Computed values

We ran DFT-PBEsol on a neutral Rh-on-In antisite in Zr2Rh2In (P4/mbm) (30-atom cell, from the pure elements) (remark: doubtful) and found that its defect formation enthalpy ΔHf is 0.48 eV.
When Al_Cu (q = 0) (site 1 of 2) in MgCu6Al (P-6m2) (24-atom cell, from the pure elements) is calculated with MACE-MPA-0 (machine-learned potential), the defect formation enthalpy ΔHf is -0.18 eV.
We ran PBEsol+D3(BJ) on the (010) surface of B4PAs2Sb (Cm) (6.8 Å film) (remark: doubtful: it includes the strain energy of another functional's geometry) and found that its surface energy γ is 1.93 J/m2.
We ran DFT (LDA) on Br_Te (site 7 of 7) in Bi3Sb3Se2Te7 (P3m1) (1 in 21) and found that its calculated energy gap between occupied and unoccupied states is 0.000 eV.
When V2Cr2GaSe8 (110) (Imm2) (15.1 Å film) is calculated with PBEsol+DMFT, the largest lasting magnetic moment of any d shell in the paramagnetic regime is 3.199 Bohr magnetons and the largest instantaneous d-electron local moment is 3.447 Bohr magnetons.
When S_Ga (q = 0) (next to 1 Ga, 2 S and 1 Se) in a sheet of Ga2SeS (32-atom cell) is calculated with HISS (remark: doubtful), the calculated largest energy gap near the Fermi level is 1.719 eV.
When a sheet of alpha-titanium(III) chloride (2 layers) is calculated with r2SCAN+rVV10, the calculated band gap is 0.33 eV.
When Re_Ti in C15 TiCo2 (Fd-3m) (25% Re) is calculated with DFT-PBEsol, the unit-cell edge length a is 6.541 angstrom, the mean distance between the dopant and its 16 nearest neighbours is 2.726 angstrom and the relative change in volume per atom is -0.553 %.
When a (100) film of Au3InGaSb (about 8 Å thick (on the ordered crystal's own axes)) is calculated with DFT-r2SCAN, the work function Φ is 4.44 eV.
We ran DFT-r2SCAN on NaCrF6 (Fm-3m) and found that its unit-cell edge length a is 8.065 angstrom, its ρ_calc is 2.393 g/cm³, its average distance from each atom to its closest neighbor is 1.828 angstrom and its shortest interatomic contact is 1.766 angstrom.
We ran DFT-HSE06 on a (111) film of La6In2N (about 12 Å thick (on the ordered crystal's own axes), with Ga for the outermost In) and found that its work function Φ is 2.98 eV.
When Fe_Ru in TaRuPd2 (P4/mmm) (1 in 8) is calculated with DFT-PBEsol, the ΔE_sub is 0.29 eV.
When Zr3Au2Zn4 (001) (C2/m) (14.0 Å film) is calculated with HISS, the calculated band gap is 0.00 eV.
When Ni2CuSn (P4/mmm) is calculated with WC, the density of states within about 0.4 eV of the Fermi energy is 0.522 states/eV per atom.
When V_Fe (q = 0) (site 2 of 4) in Fe7Ni (R-3m) (32-atom cell, Fe-rich) is calculated with DFT-r2SCAN, the defect formation enthalpy ΔHf is 1.58 eV.
We ran rVV10 on Cu_Ga (site 1 of 2) in hexagonal gallium sesquisulfide (1 in 12) (remark: doubtful: it includes the strain energy of another functional's geometry) and found that its ΔE_sub is 2.04 eV.
We ran DFT-PBEsol on Y5Pd4In (110) (P4/mmm) (4.9 Å film) (remark: doubtful) and found that its density of states within about 0.2 eV of the Fermi energy is 0.622 states/eV per atom.
When the (10-10) surface of Rb2NaIrBr6 (P-3m1) (12.7 Å film) is calculated with DFT-PBEsol, the electron affinity is 3.03 eV.
When Cr_Si in silicon(IV) sulfide (SiS2) (P21/c) (1 in 12) is calculated with r2SCAN+D3(BJ), the ΔE_sub is 0.94 eV.
We ran HLE17 on Fe3PtNi4 (P-1) and found that its density of states within about 0.4 eV of the Fermi energy is 0.717 states/eV per atom, its degree of spin polarisation around EF is -66.69 % and its maximum spin magnetic moment on a single atom is 3.009 Bohr magnetons.
When P_Si (site 7 of 10) in SnGe3Si10 (R3m) (1 in 30) is calculated with DFT-r2SCAN, the ΔE_sub is 0.39 eV.
We ran DFT-HSE06 on ScZrS (100) (P4/nmm) (3.6 Å film) and found that its calculated band gap is 0.00 eV.
We ran AM05 on NiZrP2 (100) (P4/nmm) (7.2 Å film) and found that its density of states within about 0.2 eV of the Fermi energy is 0.647 states/eV per atom.
We ran AM05 on a neutral Mo vacancy (site 5 of 8) in WMo9Ge4Si2 (P1) (32-atom cell) and found that its density of states within about 0.4 eV of the Fermi energy is 0.610 states/eV per atom.
When the (010) surface of Pb6S5Te (C2/m) (12.8 Å film) is calculated with DFT-r2SCAN, the VBM depth below vacuum is 4.64 eV.
We ran GAM on CsAgPbF6 (P312) and found that its single-crystal elastic constant C13 is 14.09 GPa, its single-crystal elastic constant C33 is 18.00 GPa, its single-crystal elastic constant C44 is 9.44 GPa and its νH is 0.357.
When Zn substituting for Cu (next to 6 Ag and 6 Cu) in CoAg3Cu4 (R3m) (6.25% Zn) is calculated with DFT-r2SCAN, the density of states within about 0.4 eV of the Fermi energy is 0.372 states/eV per atom, the degree of spin polarisation around EF is -32.65 %, the net spin magnetisation per cell is 7.98 Bohr magnetons and the maximum spin magnetic moment on a single atom is 2.059 Bohr magnetons.
We ran DFT-r2SCAN on Pb_Y in YAlN2 (Pna21) (1 in 8) and found that its ΔE_sub is 5.28 eV.
We ran DFT-HSE06 on Pb_i (q = 0) in Pb3Sn2S4Se (Imm2) (30-atom cell, from the pure elements) and found that its defect formation enthalpy ΔHf is 1.77 eV.
We ran HISS on Ni_Zn in LiNbO3-type zinc metagermanate (1 in 8) and found that its calculated largest energy gap near the Fermi level is 4.509 eV, its calculated energy gap between occupied and unoccupied states is 4.509 eV, its net spin magnetisation per cell is 2 Bohr magnetons and its maximum spin magnetic moment on a single atom is 1.758 Bohr magnetons.
When NbAu (P4/mmm) is calculated with mBEEF (remark: doubtful: it includes the strain energy of another functional's geometry), the formation energy from the elements is -0.24 eV per atom.
We ran DFT-PBEsol on Ni_Pt (12-fold site) in CoPt2 (P-62m) (1 in 18) and found that its density of states within about 0.4 eV of the Fermi energy is 1.168 states/eV per atom, its net spin magnetisation per cell is 25.14 Bohr magnetons and its maximum spin magnetic moment on a single atom is 2.039 Bohr magnetons.